At the r2SCAN level, SrZn2In3 (C2/m) shows a resistivity–mean free path product along the worst axis of 54.0 ×10⁻¹⁶ Ω m².
At the r2SCAN level, Co2AuAl3 (P4/mmm) shows a resistivity–mean free path product along the worst axis of 18.2 ×10⁻¹⁶ Ω m² and a transport spin polarization of 47 %.
According to r2SCAN+U, NiVO4 (C2/m) has a resistivity–mean free path product along the worst axis of 261 ×10⁻¹⁶ Ω m² and a transport spin polarization of 100 %.
According to r2SCAN, tetragonal Mg2Ga2Sn (#127) has a resistivity–mean free path product along the worst axis of 10.7 ×10⁻¹⁶ Ω m².